Np2Pt2In in P4/mbm, (100) surface, 3.8 Å film by MACE-MPA-0 (machine-learned potential) → γ_surf 1.22 J/m^2
WGe2 (100) in Pnma, #62, t_film = 9.5 Å by DFT (r2SCAN) → γ_surf 1.96 J/m^2
Nb (10-10) in P63/mmc, #194, t_film = 14.1 Å by vdW-DF3-opt1 (remark: doubtful: it includes the strain energy of another functional's geometry) → γ_surf 2.35 J/m^2 [measured: Nb (Im-3m): mean surface energy = 2.1 J/m² (high temperature, printed temperature unit doubtful)]
MgHg4SeTe4 in Imm2, (100) surface, 9.1 Å film by AM05 → γ_surf 0.20 J/m^2
Nb5Mo4 in I4/mmm, (101) surface, 12.1 Å film by PET-MAD-S 1.6 (machine-learned potential) → γ_surf 2.82 J/m^2
TaCo2In (110) in Fm-3m, #225, t_film = 6.4 Å by DFT (r2SCAN) → γ_surf 2.26 J/m^2
Ba3SiCl2 (100) in Immm, #71, t_film = 4.7 Å by PET-OMAD-S+D3(BJ) (machine-learned potential) → γ_surf 0.60 J/m^2
Cu2HfS3 in P21/m, (100) surface, 6.0 Å film by DFT (r2SCAN) → γ_surf 0.33 J/m^2
Ir2S3 (010) in Pbcn, #60, t_film = 12.0 Å by mBEEF (remark: doubtful: it includes the strain energy of another functional's geometry) → γ_surf 1.33 J/m^2
Zr4NiGa in I422, (100) surface, 13.3 Å film by OFR2 (remark: doubtful: it includes the strain energy of another functional's geometry) → γ_surf 1.96 J/m^2
BaSn2O3 (001) in Imma, #74, t_film = 10.3 Å by DFT (r2SCAN) → γ_surf 0.27 J/m^2
ScSbSe (110) in P4/nmm, #129, t_film = 8.0 Å by SCAN+rVV10 (remark: doubtful: it includes the strain energy of another functional's geometry) → γ_surf 0.66 J/m^2
Pd3In (100) in Pmmn, #59, t_film = 9.2 Å by PET-OMat-S (machine-learned potential) → γ_surf 1.08 J/m^2
CaAlSiH (11-20) in P3m1, #156, t_film = 4.1 Å by DFT (LDA) (remark: doubtful: it includes the strain energy of another functional's geometry) → γ_surf 1.13 J/m^2
TaNb2Al (110) in P4/mmm, #123, t_film = 4.8 Å by optPBE-vdW (remark: doubtful: it includes the strain energy of another functional's geometry) → γ_surf 2.10 J/m^2
Ti3TaW4 (100) in Cmm2, #35, t_film = 4.7 Å by MACE-MPA-0 (machine-learned potential) → γ_surf 2.84 J/m^2
IrCo (10-10) in P-3m1, #164, t_film = 9.2 Å by TM (remark: doubtful: it includes the strain energy of another functional's geometry) → γ_surf 2.88 J/m^2
Rb2PdH4 (100) in P42/mnm, #136, t_film = 5.8 Å by BEEF-vdW (remark: doubtful: it includes the strain energy of another functional's geometry) → γ_surf 0.23 J/m^2
ordered Zr2Ge0.5Si0.5 (101) in P4/mcc, #124, t_film = 6.2 Å by HISS (remark: doubtful: it includes the strain energy of another functional's geometry) → γ_surf 2.18 J/m^2
LaCuS2 (11-20) in P3m1, #156, t_film = 8.1 Å by HSE12 (remark: doubtful: it includes the strain energy of another functional's geometry) → γ_surf 0.51 J/m^2
ordered Mg0.25Hg0.5Zn0.25Te (11-20) in R3m, #160, t_film = 11.3 Å by r²SCAN+D4 (remark: doubtful: it includes the strain energy of another functional's geometry) → γ_surf 0.30 J/m^2
Co3Ga2Ge2 (100) in Immm, #71, t_film = 9.7 Å by hybrid DFT (HSE06) (remark: doubtful: it includes the strain energy of another functional's geometry) → γ_surf 1.42 J/m^2
FrRuF6 (11-20) in R-3m, #166, t_film = 4.1 Å by hybrid DFT (HSE06) → γ_surf 0.08 J/m^2
ZrTaC2 (100) in P4/nmm, #129, t_film = 9.6 Å by DFT-PBEsol → γ_surf 3.46 J/m^2
AlHfNbO6 (100) in P42nm, #102, t_film = 7.0 Å by HISS+SOC (remark: doubtful: it includes the strain energy of another functional's geometry) → γ_surf 1.35 J/m^2
RhNiP in P4/nmm, (100) surface, 3.5 Å film by DFT (LDA) (remark: doubtful: it includes the strain energy of another functional's geometry) → γ_surf 2.04 J/m^2
Ba8Ca (110) in I4/mmm, #139, t_film = 9.0 Å by PET-MAD-S 1.6 (machine-learned potential) → γ_surf 0.29 J/m^2
CaMgY2 in P4/mmm, (110) surface, 7.9 Å film by r²SCAN+SOC → γ_surf 0.85 J/m^2
RuIr4 in I4/m, (100) surface, 15.1 Å film by hybrid DFT (HSE06) (remark: doubtful: it includes the strain energy of another functional's geometry) → γ_surf 3.78 J/m^2
RuPdZnGa (110) in F-43m, #216, t_film = 4.2 Å by DFT (r2SCAN) → γ_surf 1.68 J/m^2
V5Pd (100) in C2/m, #12, t_film = 4.4 Å by SevenNet-l3i5 (machine-learned potential) → γ_surf 2.92 J/m^2
Zr2NbIn (110) in P4/mmm, #123, t_film = 7.5 Å by DFT (r2SCAN) → γ_surf 1.69 J/m^2